Calculated properties

formula & symmetry & system & method & remark & result & expt. \\
\hline
ScN (scandium(III) nitride) & - & film, in (001) orientation,, approx. thickness 11 Å, Al instead of the outermost Sc & LDA & - & ionization energy 5.48 eV & - \\
Li3Al2 & R-3m & (0001) biaxial strain ε = +1% (a {111} plane of the underlying cubic structure) & PBE & - & density of states within about 0.4 eV of the Fermi level 0.194 states/eV per atom & - \\
Ga4AlP5 & Cm & neutral P vacancy (site 4 of 5), 30-atom cell, from the pure elements & PBEsol & doubtful: it includes the strain energy of another functional's geometry & defect formation energy 3.60 eV & - \\
(100) α-anhydrous cadmium sulfate surface & Pmn2_1 & 9.9 Å thick layer & PBE & - & surface energy 0.31 J/m2 & - \\
Ag4Al3GaO8 & R-3m & - & PBEsol & - & shear modulus (Hill average) 59.93 GPa; Young's modulus (Hill average) 160.7 GPa; elastic constant C11 287.6 GPa; elastic constant C12 89.12 GPa; elastic constant C13 77.05 GPa; elastic constant C33 482.0 GPa & - \\
β-Si3N4 & P63/m & (0001) surface, 4.4 Å film & r2SCAN & - & electron affinity 4.34 eV & Si3N4 (amorphous): electron affinity = 2.1 eV \\
(111) cuprite red copper oxide surface & - & 9.8 Å thick layer & PBEsol & - & surface energy 0.92 J/m2 & - \\
β-Nb2N & P-31m & neutral Nb interstitial, 27-atom cell, N-rich & LDA & doubtful: it includes the strain energy of another functional's geometry & defect formation energy 9.71 eV & - \\
AgIn & - & film, in (100) orientation,, film thickness ~7 Å, plane indexed on the ordered lattice, Al replacing the outermost In atoms & rev-vdW-DF2 & doubtful & density of states within about 0.2 eV of the Fermi level 0.373 states/eV per atom & - \\
vanadium(IV) oxide(R) & - & (100) slab, 9.1 Å thick layer & PBEsol & - & density of states within about 0.2 eV of the Fermi level 0.418 states/eV per atom; spin polarisation near the Fermi level 86.84 % & - \\
PbBi2Te4 & R3m & neutral Bi-on-Pb antisite, 28-atom cell, from the pure elements & PET-OMat-S (machine-learned potential) & doubtful: it includes the strain energy of another functional's geometry & defect formation energy 0.30 eV & - \\
(001) monoclinic hafnium(IV) oxide surface & - & 7.8 Å thick layer & r2SCAN & doubtful: the cells may differ in a second way, such as a distortion that only some of them made, so their differences needn't come from the stated change & ionization energy 7.54 eV & - \\
NiGa2S4 (nickel thiogallate) & - & 2D form & PBE & - & theoretical gap between filled and empty levels 0.177 eV; theoretical widest gap near the Fermi level 0.359 eV & - \\
SnC3Si8 & Cm & - & PBE & - & density 3.057 g/cm³; mean distance to the nearest neighbour 2.058 Å; lattice constant a 15.96 Å; lattice constant b 3.049 Å; lattice constant c 11.21 Å; β of the conventional cell 130.9 ° & - \\
(11-20) Pb3SSeTe surface & P3m1 & 8.9 Å thick layer & PBEsol & - & ionization energy 4.85 eV & - \\
C15 HfV2 & - & tungsten substituting for hafnium, x_W = 12.5% & r2SCAN & - & density of states within about 0.4 eV of the Fermi level 1.871 states/eV per atom & - \\
ordered GaSe0.5S0.5 & P6_3mc & 2D form, 1L & PBE+D3(BJ) & - & cleavage energy 0.29 J/m2 & - \\
HfNbC2 & R-3m & neutral carbon vacancy defect, 28-atom cell, chemical potentials of the pure elements & r2SCAN & - & defect formation energy 0.97 eV & - \\
In3GaP2As2 & Pm & neutral P interstitial, 32-atom cell, from the pure elements & PBEsol & - & defect formation energy 1.69 eV & - \\
NbSnS2Se2 & P3m1 & Sb substituting for Nb, 1 in 4 & rev-vdW-DF2 & doubtful & density of states within about 0.4 eV of the Fermi level 0.264 states/eV per atom & - \\
(100) TiTaSiGe surface & Pmmn & 7.2 Å thick layer & PBEsol & - & work function 4.10 eV & - \\
BeGeAs2 & P3m1 & neutral H interstitial, 36-atom cell, from the pure elements & PBE & doubtful: it includes the strain energy of another functional's geometry & defect formation energy 1.13 eV & - \\
MgScGaSnN4 & Pm & carbon substituting for nitrogen (next to 1 Ga, 2 Mg and 1 Sn), +3.6% biaxial strain in the (100) plane (indexed on the ordered cell), 1 in 16 & PBEsol & - & substitution energy 3.73 eV & - \\
WMoN2 & Pmm2 & S substituting for N (next to 4 Mo and 2 W), 12.5% S & PBE & - & lattice constant a 2.929 Å; lattice constant b 2.924 Å; lattice constant c 5.055 Å; mean distance from the doped site to its 6 nearest neighbours 2.361 Å; change in volume per atom 5.079 % & - \\